DFT results

1. FePt2 in I4/mmm, (001)-oriented surface, 22.6 Å thick: PBEsol surface energy γ 1.86 J/m^2
2. Cs5Hg19 in I4/m, Au on the Hg site (4-fold site), 1 in every 19 substituted: MS0 (remark: doubtful: it includes the strain energy of another functional's geometry) ΔE_sub 0.14 eV